DFT results

MS-PBEl gives La4Ge3 [I-43d, cubic] (remark: doubtful) an electronic density of states near the Fermi level (within about 0.4 eV) of 0.484 states/eV per atom.
SOGGA11 predicts that Ca substituting for Sr (3-fold site) in Sr5Pt2Sn [I4/mcm] (5% Ca) has an electronic density of states near the Fermi level (within about 0.4 eV) of 0.561 states/eV per atom.
PBEsol predicts that a neutral manganese-on-rhodium antisite (Mn_Rh) in Ca2MnRh3 [R-3m, rhombohedral] (36-atom cell) has an electronic density of states near the Fermi level (within about 0.4 eV) of 0.746 states/eV per atom, a spin polarization ratio near the Fermi energy of -2.35 %, a net spin magnetisation per cell of 3.642 μ_B and a highest spin moment of any atom of 3.284 μ_B.
PBEsol predicts that silver replacing indium (Ag_In) in AuCu3In [C2/c, monoclinic] (1 in 6) has an electronic density of states near the Fermi level (within about 0.4 eV) of 0.291 states/eV per atom.
HSE06 predicts that magnesium replacing indium (Mg_In) in indium monobismuthide [P4/nmm, tetragonal] (1 in 16) (remark: doubtful) has an electronic density of states near the Fermi level (within about 0.4 eV) of 0.283 states/eV per atom.
r2SCAN+SOC predicts that gallium replacing indium (Ga_In) in Ti6In2N [P4/mmm, tetragonal] (1 in 8) has an electronic density of states near the Fermi level (within about 0.4 eV) of 1.040 states/eV per atom.
HSE06 gives Mg3La4 [P2/m, monoclinic] an electronic density of states near the Fermi level (within about 0.4 eV) of 1.071 states/eV per atom.
HISS predicts that MoGa5 [C2/c, monoclinic] has an electronic density of states near the Fermi level (within about 0.4 eV) of 0.202 states/eV per atom.
r2SCAN+D3(BJ) gives phosphorus replacing nitrogen (P_N) in Zr4AlN2 [Cmcm, orthorhombic] (25% P) an electronic density of states near the Fermi level (within about 0.4 eV) of 0.392 states/eV per atom.
HSE06 predicts that La substituting for Ba in BaSrZn2 [R3m] (1 in 7) has an electronic density of states near the Fermi level (within about 0.4 eV) of 0.816 states/eV per atom.
r²SCAN gives bismuth replacing vanadium (Bi_V) in Ta4VN5 [P-6m2, hexagonal] (1 in 4) an electronic density of states near the Fermi level (within about 0.4 eV) of 0.183 states/eV per atom.
HSE06 predicts that a neutral strontium-site vacancy (V_Sr) in SrPt2Cd4 [P42/mnm, tetragonal] (28-atom cell) has an electronic density of states near the Fermi level (within about 0.4 eV) of 0.322 states/eV per atom.